Simulation summary

Calculations on La3N4H3 in I4mm with r2SCAN yield a crystallographic density Dx of 5.37 g/cm3, a signed distance to the hull of all other phases (positive above) of 30 meV/atom and a cohesion energy of 4.82 eV per atom.